Computed values

When V6NiGa in Pm-3 is calculated with DFT-PBEsol, the cell volume per atom is 12.7 Å3/atom.
When Ca2ScBiO6 in Fm-3m is calculated with HSEsol, the cell volume per atom is 13.2 Å3/atom.